- SiH4 adsorbed on Ni/Si-terminated NiSi(111) precovered with 1.9 (Cp) per nm², 1.54 nm² cell: r2SCAN+rVV10//rev-vdW-DF2 (remark: the same calculation in rev-vdW-DF2 missed its lab check on clean surfaces; the clean surface's cell may differ in width) shift in adsorption energy vs. the clean surface (positive if weaker) 0.04 eV
- clean c-TaN(100) with a distorted structure, Si atom (in SiH2; bonded to 2 H, and to N and 2 Ta of the surface) of reacted trisilylamine (split into SiH2 (on N and Ta), 3 × H (on Ta) and H4NSi2 (on N and Ta)), at a coverage of 0.65/nm²: r2SCAN+rVV10 (remark: the thin slab distorts; the surface is metastable, as it has a lower form; other products may be lower) minimum Si–H bond length 1.49 angstrom, longest Si–H bond 1.71 angstrom, r(Si_ads–N_surf) 1.77 angstrom, shortest Si–Ta bond length to the surface 2.61 angstrom, d_max(Si–Ta) to the surface 2.68 angstrom, z − z(top heavy atom of the adsorbate-free surface) 1.3 angstrom
- corundum-type Ga2O3, Al at the Ga position: r²SCAN nearest-neighbor Al-O distance (charge state +1) 1.85 angstrom, Al off-site displacement, q = +1 0.17 angstrom
- step Si3H8* + Cl* → SiH3SiH2SiH2* + HCl* on NiSi2(111) with Si termination: harmonic transition-state theory on RPBE//rev-vdW-DF2 log10 of the forward rate constant in s⁻¹ at 200 °C, per site at unit coverages -3.5, log10 of the forward rate constant in s⁻¹ at 300 °C, per site at unit coverages -0.7, log10 of the forward rate constant in s⁻¹ at 400 °C, per site at unit coverages 1.3, log10 of the reverse reaction rate per site in s⁻¹ at unit coverages and 300 °C 3.6
- bare monoclinic-phase HfO2 (001) substrate, surface Hf atom (bonded to 6 O, and to O of the adsorbate; 1.1 Å below the adsorbate-free surface's top heavy atom) beside intact adsorbed acetylacetone (enol), at a coverage of 0.95/nm²: r2SCAN ΔSCF on r2SCAN+rVV10 geometries (remark: its lab check passed, but had no case like this; the surface is metastable, as it has a lower form; at best metastable, as a reacted form is lower; a bond of the surface opens; less sure for a transition metal in a compound) Hf 4f7/2 relative binding energy (substrate line set to zero) 0.14 eV, initial-state term of ΔE_B(Hf 4f7/2) relative to the substrate line 0.03 eV, Hf 4f7/2 core-level shift from the substrate line (final-state part only) 0.11 eV
- amorphous In-Ga-Zn-O (In:Ga:Zn = 3:1:1), 98 O atoms, defect-free, melt-quenched sample 1: r²SCAN (remark: not checked against measurements; a learned potential made the glass) initial-state contribution to the oxygen 1s binding-energy shift, averaged over the 9 sites bonded to 2 indium and 1 gallium atoms and referenced to the average of all oxygen sites -0.15 eV, initial-state contribution to the oxygen 1s binding-energy shift, averaged over the 4 sites bonded to 2 indium and 2 gallium atoms and referenced to the average of all oxygen sites 0.23 eV, initial-state ⟨ΔE_B⟩ for O 1s (10 sites coordinated by 2 In, 1 Ga and 1 Zn, relative to ⟨E_B⟩ of all O sites) 0.09 eV, initial-state contribution to the oxygen 1s binding-energy shift, averaged over the 7 sites bonded to 2 indium and 1 zinc atoms and referenced to the average of all oxygen sites -0.26 eV, initial-state contribution to the oxygen 1s binding-energy shift, averaged over the 3 sites bonded to 2 indium and 2 zinc atoms and referenced to the average of all oxygen sites 0.16 eV, average initial-state chemical shift in O 1s binding energy for the 10 sites that are 3-fold coordinated by indium, referenced to the mean over all oxygen sites -0.21 eV
- amorphous SiO2 with 4.1 OH/nm², reaction O-H* + O-AlMeCl* → (O)2AlCl* + CH4 (later ligand exchange; following O-H* + AlMe2Cl → O-AlMeCl* + CH4; the grafted Al is bonded to one O and one OH of the surface), 1.45 nm² simulation cell: r2SCAN+rVV10 (remark: one patch of a glass that a learned potential made) zero-point energy correction to the activation energy -0.10 eV, change in the reaction energy on including ZPE, with the products fully separated -0.04 eV
- gas-phase dissociative ionization e⁻ + MoCl4(NEt2) → MoCl4⁺ + NEt2 + 2 e⁻: ωB97M-V//ωB97X-D3(BJ) (remark: not checked against measurements) thermochemical threshold E_th(0 K) 10.72 eV